First-principles data

Task: estimate the DFT (PBEsol) result for cubic CoMnV₆ (Pm3̄).
Answer: ΔHf -0.19 eV atom⁻¹

Task: estimate the SevenNet-0 (machine-learned potential) result for tetragonal AuFe₄Ti₅ (P4/mmm).
Answer: ΔHf -0.46 eV atom⁻¹

Task: estimate the DFT (PBEsol) result for Z-phase CrTaN (P4/nmm).
Answer: ΔHf -0.91 eV atom⁻¹

Task: estimate the HSE06 hybrid DFT result for tetragonal MnCu₄Te₄ (I4̄2m).
Answer: ΔHf -0.24 eV atom⁻¹

Task: estimate the RPA@r2SCAN result for tetragonal SnVHf₂ (P4/mmm).
Answer: ΔHf -0.19 eV atom⁻¹

Q: What does MACE-MPA-0 (machine-learned potential) give for orthorhombic SnCdAg₂SSe₃ (Amm2)?
A: The ΔHf is -0.31 eV atom⁻¹.

Q: What does PET-OMat-S (machine-learned potential) give for Rh3Ni5 (I-4m2)?
A: The ΔHf is 0.04 eV atom⁻¹.

Q: What does r2SCAN meta-GGA give for rhombohedral Zn₅S₂Se₂Te (R3m)?
A: The ΔHf is -0.50 eV atom⁻¹.